Nb-W-Ir-Co compound NbWIr3Co3 (Amm2), ruthenium atom occupying an iridium lattice site (site 1 of 2), sublattice concentration 1/12; r2SCAN; substitution energy E_sub 0.6 eV
B2 IrAl (Pm-3m), Rh substituting for Ir, 1 in 16; HSE06; substitution energy E_sub -0.4 eV
Cd5S3Se2 (Immm), P substituting for S (site 1 of 2), 1 in 9; r2SCAN; substitution energy E_sub 2.4 eV
MgBaK2P2O8 (P-3m1), tin atom occupying a phosphorus lattice site, sublattice concentration 1/6; PBEsol; substitution energy E_sub 7.4 eV
Mn-Pd-Au compound MnPd12Au3 (P4/mmm), copper atom occupying a palladium lattice site (site 5 of 5), sublattice concentration 1/24; r2SCAN; substitution energy E_sub -0.2 eV
B2 AlNi (Pm-3m), magnesium atom occupying a nickel lattice site, sublattice concentration 1/16; MACE-MPA-0 (machine-learned potential); substitution energy E_sub 2.2 eV
scandium indium gallium nitride (ScIn2GaN4) (Cm), zirconium atom occupying a scandium lattice site, sublattice concentration 1/4; LDA (remark: doubtful: it includes the strain energy of another functional's geometry); substitution energy E_sub 1.3 eV
strontium magnesium oxide (Sr3MgO) (Pm-3m), fluorine atom occupying an oxygen lattice site, sublattice concentration 1/8; r2SCAN; substitution energy E_sub -0.3 eV
L12 Al3Ti (Pm-3m), palladium atom occupying a titanium lattice site, sublattice concentration 1/8; r2SCAN; substitution energy E_sub 0.4 eV
zirconium niobium silicide (Zr2NbSi2) (P4/mbm), tungsten atom occupying a niobium lattice site, sublattice concentration 1/6; PBEsol; substitution energy E_sub 0.6 eV
Cr-Cu-Al compound CrCuAl (P4/nmm), gallium atom occupying an aluminum lattice site, sublattice concentration 1/8; BEEF-vdW; substitution energy E_sub 0.4 eV
Co-Au-In compound CoAuIn3 (P3m1), lead atom occupying an indium lattice site (9-fold site), sublattice concentration 1/18; r2SCAN; substitution energy E_sub 0.9 eV
PbTe3 (P4/nmm), Bi substituting for Pb, 1 in 8; LDA; substitution energy E_sub 0.4 eV
zirconium ruthenium carbide (ZrRu3C) (Pm-3m), tantalum atom occupying a zirconium lattice site, sublattice concentration 1/8; r²SCAN-L (remark: doubtful: it includes the strain energy of another functional's geometry); substitution energy E_sub 1.0 eV
titanium ruthenium silicide (TiRuSi) (Pnma), germanium atom occupying a silicon lattice site, sublattice concentration 1/8; r²SCAN+rVV10 (remark: doubtful: it includes the strain energy of another functional's geometry); substitution energy E_sub 0.6 eV
CsCl-type AlCo, zinc atom occupying an aluminum lattice site, sublattice concentration 1/16; r2SCAN; substitution energy E_sub 1.1 eV
β-Y2Si2O7 (C2/m), lead atom occupying a silicon lattice site, sublattice concentration 1/6; r2SCAN; substitution energy E_sub 8.1 eV
β-Cr2N (P-31m), Al substituting for Cr, 1 in 18; r2SCAN (remark: doubtful); substitution energy E_sub -0.3 eV
reidite (ZrSiO4), tin atom occupying a zirconium lattice site, sublattice concentration 1/8; r²SCAN+D3(BJ); substitution energy E_sub 6.5 eV
Ti2C (I41/amd), Ge substituting for C, 1 in 8; HSE06; substitution energy E_sub 3.7 eV
rhodium cobalt antimonide (RhCo3Sb12) (R-3), arsenic atom occupying an antimony lattice site (next to 1 Co, 1 Rh and 2 Sb), sublattice concentration 1/24; r2SCAN; substitution energy E_sub 0.1 eV
Ge2Si (Pmm2), aluminum atom occupying a silicon lattice site (site 1 of 4), sublattice concentration 1/16; HSE06 (remark: doubtful: it includes the strain energy of another functional's geometry); substitution energy E_sub 0.6 eV
hexagonal ZrO, phosphorus atom occupying an oxygen lattice site, sublattice concentration 1/18; r2SCAN; substitution energy E_sub 5.4 eV
Cu2O (Pn-3m), Pt substituting for Cu, 1 in 16; r²SCAN+rVV10 (remark: doubtful: it includes the strain energy of another functional's geometry); substitution energy E_sub 0.9 eV
4H-Ag (P63/mmc), Li substituting for Ag (site 2 of 2), 1 in 36; PBEsol; substitution energy E_sub -0.6 eV
InAgSeTe (R3m), arsenic atom occupying a tellurium lattice site, sublattice concentration 1/7; MACE-MPA-0 (machine-learned potential); substitution energy E_sub 0.7 eV
Nb-Pd-Zn compound NbPd14Zn (P4/mmm), cobalt atom occupying a palladium lattice site (site 1 of 5), sublattice concentration 1/28; MACE-MPA-0 (machine-learned potential); substitution energy E_sub 0.2 eV
WTaSe2Te2 (P3m1), arsenic atom occupying a selenium lattice site (site 2 of 4), sublattice concentration 1/12; r²SCAN+rVV10; substitution energy E_sub 1.7 eV
Ta-Mo compound Ta5Mo3 (I4mm), zirconium atom occupying a tantalum lattice site (site 1 of 4), sublattice concentration 1/20; PET-OMat-S (machine-learned potential); substitution energy E_sub 0.6 eV
tetragonal AlPt3 (P4/mbm), scandium atom occupying an aluminum lattice site, sublattice concentration 1/8; mBEEF (remark: doubtful: it includes the strain energy of another functional's geometry); substitution energy E_sub -1.5 eV
rutile IrO2, cadmium atom occupying an iridium lattice site, sublattice concentration 1/8; LDA (remark: doubtful: it includes the strain energy of another functional's geometry); substitution energy E_sub 1.1 eV
SbTe (P-3m1), arsenic atom occupying an antimony lattice site (site 1 of 3), sublattice concentration 1/24; TM (remark: doubtful: it includes the strain energy of another functional's geometry); substitution energy E_sub 0.4 eV